Calculations on fluorinated rutile SnO2(110), with 4.7 terminal F and 4.7 bridging F per nm², after replacing 1.6 O per nm² by 2 F each (1.29 nm² cell) with r²SCAN+rVV10 (remark: a rebuilt layer, which a real surface needn't reach; from a provisional projection; sensitive to the slab's thickness) yield a mean F-Sn ICOHP for added fluorine bonded to 2 Sn of -3.52 eV and a mean ICOBI per F–Sn bond, added F with 2 Sn neighbours of 0.33.